With RPBE//rev-vdW-DF2, we obtain for the reaction NH3* → NH2* + H* on Mo(110) precovered with 1.1 C6H6 per nm² (1.75 nm² cell) (remark: the clean surface's cell may differ in width) a ΔETS relative to the clean surface (gas-phase reference for both) of 0.13 eV. With rev-vdW-DF2, we obtain for the reaction Ru(CH2CHCHCH2)(PhEt)* → Ru(CH2CHCHCH2)* + PhEt* on Ru(0001) precovered with 10.1 H per nm² (1.59 nm² cell, PhEt: ethylbenzene) (remark: this method missed its lab check on clean surfaces' barriers; the barrier may be far too high, as the path may not begin at the reactant's lowest pose; the search may have missed a lower arrangement of the layer; the clean surface was searched harder than the layer) a ΔETS relative to the clean surface (gas-phase reference for both) of 0.89 eV.